First-principles data

formula & case & method & remark & result \\
\hline
amorphous AlF3 & ligand transfer F* + Sn(acac)2 → acac* + SnF(acac), which hands acac to a top Al atom (originally bonded to 5 F), 1.39 nm² cell & r2SCAN+rVV10 & one site of one small amorphous model; the saddle may be that of another motion & zero-point energy contribution to the activation energy from the adsorbed state -0.02 eV; zero-point vibrational energy correction to the TS energy, with separated reactants as the zero of energy -0.02 eV \\
hydroxylated α-cristobalite SiO$_2$(101) (single silanols, 4.9 OH/nm²) & reaction O-InMe2* + MeNH2 → O-InMe(NHMe)* + CH4 (co-reactant's ligand exchange; following O-H* + InMe3 → O-InMe2* + CH4; the grafted In is bonded to one O and one OH of the surface), periodic cell with a 1.63 nm² cross section & r2SCAN+rVV10 & - & zero-point vibrational energy (ZPVE) correction to the barrier from the adsorbed state -0.12 eV; ZPE(TS) − ZPE(separated reactants) -0.09 eV \\
bare GaP(110) surface & etch step CH2F2(g) → CH2F (on 1 P) + F (on 1 Ga) (CH2F2 breaking its C-F bond), lateral cell area of 1.25 nm² & r2SCAN+rVV10 & - & zero-point energy contribution to the activation energy from the adsorbed state -0.04 eV; zero-point vibrational energy correction to the TS energy, with separated reactants as the zero of energy -0.01 eV; zero-point energy correction to the pre-reaction adsorption energy 0.03 eV; difference in zero-point vibrational energy between the product and the separated reactants -0.01 eV \\
β-Si$_3$N$_4$(0001) with NH$_2$ and NH coverages of 6.0 and 6.0 nm⁻² & etch step (*N)2SiF2 + HCl(g) + NH3(g) → (*N)SiClF2 + *NH + NH3(g) (HCl breaking the Si-N back bond, with NH3 as the proton's relay; once the site has reacted with 1 HF; the site also has a dative bond to *NH2), periodic slab with a lateral area of 1.50 nm² & r2SCAN+rVV10 & other bonds change too; the saddle covers only a later part of the step & zero-point contribution to the activation barrier measured from the adsorbed reactant -0.05 eV; change in zero-point energy from the separated reactants to the transition state 0.20 eV \\